{"compound": "Al₃PAsSb", "space_group": "P3m1, #156", "system": "Si on the As site (Si_As) (site 1 of 2), 1 out of 8", "method": "r2SCAN meta-GGA", "energy of substitution [eV]": 1.9}
{"compound": "Ru2Ni2Cu3", "space_group": "R3m", "system": "(11-20) surface, 3.9 Å film", "method": "HSE06 hybrid DFT", "electronic density of states near the Fermi level (within about 0.2 eV) [states/eV per atom]": 0.329, "degree of spin polarisation around EF [%]": -25.17}
{"compound": "InGa4P2As3", "space_group": "I-4m2", "system": "neutral P-on-Ga antisite (next to 4 As), 50-atom cell", "method": "r2SCAN meta-GGA", "average outward breathing displacement of the defect's nearest neighbours [Å]": 0.059, "max. displacement of host atoms [Å]": 0.074}
{"compound": "K₃OBr", "space_group": "P4/mbm, #127", "system": "(101) face, 10.6 Å slab", "method": "r²SCAN+D4", "valence band maximum below the vacuum level [eV]": 1.6}
{"compound": "Pt₂NiAl₄", "space_group": "R3̄m, #166", "method": "HSE06 hybrid DFT", "electronic density of states near the Fermi level (within about 0.2 eV) [states/eV per atom]": 0.335}
{"compound": "MnFeCu₂Te₄", "space_group": "P4̄2m, #111", "method": "WC", "remark": "not the ground state", "formation energy from the elements [eV atom⁻¹]": 0.0}
{"compound": "RaAgSF", "space_group": "P4/nmm, #129", "system": "Cd on the Ag site (Cd_Ag), 1 out of 8", "method": "N12", "energy of substitution [eV]": 0.7}
{"compound": "Sc₃Hf₅N₈", "space_group": "R3̄m, #166", "system": "neutral vacancy on the Hf sublattice (V_Hf) (site 2 of 3), calculated in a cell of 32 atoms", "method": "r2SCAN meta-GGA", "average outward breathing displacement of the defect's nearest neighbours [Å]": 0.122, "max. displacement of host atoms [Å]": 0.126}